First-principles data

compound  space group  case  method  remark  result
ZrNbCo4  F-43m  W substituting for Zr, 1 in 4  SevenNet-l3i5 (machine-learned potential)  -  substitution energy 0.62 eV
BiHgAs  -  thin (11-20)-oriented layer, around 8 angstroms thick, outermost mercury swapped out for zinc  DFT-r2SCAN  -  ionization potential 4.16 eV
TaCu2LiSeS3  Cm  -  WC  -  mean atomic volume 23.2 Å³/atom
SrGeF6  R-3  neutral native fluorine interstitial, 32 atoms per supercell, pure elements as reference  DFT-PBEsol  -  defect formation energy 0.63 eV
TiNiLa2O6 (11-20)  R-3  8.3 Å slab  DFT-r2SCAN  not the ground state  ionization potential 5.22 eV
RuSe2  C2/m  freestanding sheet, layer count 2  r2SCAN+D3(BJ)  -  energy of cleavage 0.48 J m-2
FeSi  Pm-3m  Zn substituting for Si, 1 in 16  DFT (LDA)  doubtful: the average over energy may be far from the value at the Fermi level itself, and can even change the other way  near-Fermi-level density of states (DOS, window half-width ≈ 0.4 eV) 0.286 states/eV per atom
Nb4SbSe8  F-43m  (001) surface, 15.8 Å film  HISS  doubtful: it includes the strain energy of another functional's geometry  surface formation energy 0.06 J m-2
CuAl2  -  thin (010)-oriented layer, approximately 8 Å thick, {110} in cubic notation  MS-B86bl  doubtful  near-Fermi-level density of states (DOS, window half-width ≈ 0.2 eV) 0.283 states/eV per atom
In2Pd5Ge (100)  Pbam  14.0 Å slab  DFT-HSE06  -  calculated bandgap 0.00 eV
BiZn2NaKSb  Cm  -  DFT-PBEsol  -  calculated bandgap 0.00 eV
Sn6CuAu2Ni3  P-31m  -  DFT-r2SCAN  -  mean atomic volume 19.0 Å³/atom
GaHf2N  P6_3/mmc  neutral native gallium interstitial, 32 atoms per supercell, pure elements as reference  SevenNet-l3i5 (machine-learned potential)  -  defect formation energy 0.25 eV
high-temperature BaSiO3  -  oxygen-site sulfur (site 2 of 3), 1 out of 24  DFT-HSE06  -  calculated widest gap in the density of states around EF 5.683 eV; calculated electronic gap between occupied and empty levels 5.683 eV
L12 Pt3Sn  Pm-3m  Ga substituting for Sn, 1 in 8  SG4  doubtful: it includes the strain energy of another functional's geometry  substitution energy -0.17 eV
Al3CuNi4 (110)  P4/mmm  10.2 Å slab  mBEEF  -  near-Fermi-level density of states (DOS, window half-width ≈ 0.2 eV) 0.518 states/eV per atom
Al3N2As  P63mc  neutral Al vacancy (next to 1 N), 48-atom cell  DFT-r2SCAN  -  maximum host-atom displacement 0.418 Å
orthorhombic MoB (100)  -  4.7 Å slab  DFT-PBEsol  -  E_vac − EF 4.41 eV
BiSnRb  P6_3mc  tin-site gallium, 1 out of 8  r2SCAN0  -  calculated widest gap in the density of states around EF 0.307 eV; calculated electronic gap between occupied and empty levels 0.307 eV; net spin magnetisation per cell 1 Bohr magnetons; maximum atom-resolved spin moment 0.172 Bohr magnetons
GaBAs2  Fmm2  neutral gallium antisite on the boron site (site 1 of 2), supercell of 32 atoms  SCAN  -  calculated widest gap in the density of states around EF 0.797 eV; calculated electronic gap between occupied and empty levels 0.797 eV
Ga2Mg6N (111)  Fm-3m  19.8 Å slab  rev-vdW-DF2  -  E_vac − EF 3.94 eV
AlCoCl6  C2  freestanding sheet, layer number N = 1  DFT-HSE06  -  E_vac − E_CBM 4.92 eV
Cr2C (11-20)  R-3m  6.9 Å slab  DFT-r2SCAN  doubtful  E_vac − EF 4.21 eV
HgGd (110)  Pm-3m  13.1 Å slab  DFT-PBEsol  -  calculated bandgap 0.00 eV